Calculated properties

HfNbSi2 (space group Pmmn, orthorhombic) / r2SCAN meta-GGA / magnetization M: 0.00 μB per atom
Cr2Ge (space group P-62m, hexagonal) / r2SCAN meta-GGA / calculated energy gap: 0.00 eV
Al4B2Mo3 (space group Cmmm, orthorhombic) / r2SCAN meta-GGA / formation energy: -0.37 eV atom⁻¹
Mn5O8Zn3 (space group R-3m, rhombohedral) / r2SCAN+U / crystal density: 5.92 g/cm^3 / E_compound − E_competing phases: 52 meV/atom
Se5Sr3Zr (space group C2/m, monoclinic) / r2SCAN meta-GGA / calculated E_g (direct): 1.94 eV
Cs12O3P4S8Se5 (space group P1, triclinic) / r2SCAN meta-GGA / V/N: 33.6 Å^3/atom
CoHfSnO6 (space group P42nm) / r2SCAN+U+rVV10 / magnetization M: 0.00 μB per atom
NiBBi (space group C2/c) / r2SCAN+rVV10 / formation energy: -0.08 eV atom⁻¹
TmFePd6 (space group P4/mmm) / r2SCAN meta-GGA (remark: 4f moments left out) / magnetization M: 0.54 μB per atom
FeO5ScTi (space group P-1, triclinic) / r2SCAN+U / calculated energy gap: 2.50 eV
BiLaO2 (space group Cccm, orthorhombic) / r2SCAN+rVV10 / formation energy: -2.57 eV atom⁻¹
BiO6RhRu (space group Pc, monoclinic) / r2SCAN+rVV10 / crystal density: 8.17 g/cm^3 / E_compound − E_competing phases: 13 meV/atom / crystal binding energy relative to isolated atoms: 4.73 eV atom⁻¹ / DOS at the Fermi level: 0.16 per eV per atom
As2TeSe2 (space group R-3m), (10-14) surface / r2SCAN+D4 / surface energy γ: 0.24 J m⁻²
CuPtTa (space group Pnma, orthorhombic) / r2SCAN meta-GGA / V/N: 14.9 Å^3/atom
AuInO5Zr (space group P42_12, tetragonal), NM calculation / r2SCAN+rVV10 / crystal density: 8.77 g/cm^3 / crystal binding energy relative to isolated atoms: 5.33 eV atom⁻¹
BBa2CuO5 (space group P6_3/m, hexagonal) / r2SCAN meta-GGA / formation energy: -2.23 eV atom⁻¹
Fe2O5Ti (space group C2/m, monoclinic) / r2SCAN+U / bulk modulus K: 122 GPa
IrMn2O6 (space group P321, trigonal) / r2SCAN+U / crystal density: 7.25 g/cm^3 / E_compound − E_competing phases: 67 meV/atom / DOS at the Fermi level: 0.14 per eV per atom
Sc2Se6SiSn (space group R3, rhombohedral) / r2SCAN+rVV10 / V/N: 25.4 Å^3/atom
CrNbO6Y (space group P2/c, monoclinic) / r2SCAN+U / calculated E_g (direct): 0.63 eV
AlBa2MnN3 (space group P-1, triclinic) / r2SCAN meta-GGA / maximum local magnetic moment: 3.50 μ_B / magnetic polarization J: 0.00 T / lowest energy among non-FM spin configurations, referenced to FM: -175 meV per magnetic atom
BaMnSb2 (space group I4/mmm, tetragonal), (105)-oriented surface / r2SCAN meta-GGA / vacuum work function: 3.32 eV
CuGaSi2 (space group P3m1, trigonal) / r2SCAN meta-GGA / V/N: 17.6 Å^3/atom
InPbS4Ti (space group Pnma, orthorhombic), double counting: fixed, bands: pbesol, kelvin: 600 / PBEsol+DMFT at 600 K with a fixed double counting / magnetic-ion character at the poorer band edge in DMFT, set to 0 if gapless or if a wide band determines the gap: 0.00 %
Al9Ga6NiSc16 (space group Fm-3m, cubic) / r2SCAN meta-GGA / calculated energy gap: 0.00 eV
CrFe5C3 (space group P2/m) / GGA-PBEsol / formation energy: -0.02 eV atom⁻¹
HfZrTi2Mn8 (space group R3m) / r2SCAN meta-GGA / magnetization M: 0.67 μB per atom
Sb2B3N3Te3 (space group P321) / diffusion Monte Carlo on cohesion (with LDA's fixed nodes, against r2SCAN) / ΔE_coh (DMC − DFT): 0.00 eV atom⁻¹
Ga2SiTe5 (space group P4_2/m, tetragonal) / r2SCAN+rVV10 / crystal density: 5.25 g/cm^3 / E_compound − E_competing phases: 24 meV/atom / crystal binding energy relative to isolated atoms: 3.17 eV atom⁻¹
NiO6Ta2 (space group P4_2/mnm, tetragonal) / r2SCAN+U / crystal density: 8.41 g/cm^3 / E_compound − E_competing phases: -35 meV/atom
NbOScSe3 (space group P-1, triclinic) / r2SCAN+rVV10 (remark: the magnetic order is undecided) / magnetization M: 0.15 μB per atom
C8Co2CuTi8 (space group I4/mmm, tetragonal), double counting: fixed, bands: r2scan, kelvin: 600 / r2SCAN+DMFT at 600 K with a fixed double counting, paramagnetic / energy gap from paramagnetic DMFT: 0.0 eV